{"compound": "InAg2Ca(1 1 0) surface", "space_group": "Fm-3m", "system": "9.8 Å film", "method": "r²SCAN", "density of states within about 0.2 eV of the Fermi level [states/eV per atom]": 0.477}
{"compound": "HfTi2N2", "space_group": "Immm", "system": "(010) surface, 4.1 Å film", "method": "r²SCAN", "surface energy [J/m2]": 2.01}
{"compound": "Al5In3N6P2", "space_group": "P3m1", "method": "HISS", "density of states within about 0.4 eV of the Fermi level [states/eV per atom]": 0.021}
{"compound": "EuRhSi3", "space_group": "I4mm", "system": "neutral Si vacancy (4-fold site), 25-atom cell", "method": "GGA-PBEsol", "density of states within about 0.4 eV of the Fermi level [states/eV per atom]": 1.474, "spin polarisation near the Fermi level [%]": 74.73, "net spin moment of the cell [μB]": 33.51, "largest spin moment on one atom [μB]": 6.626}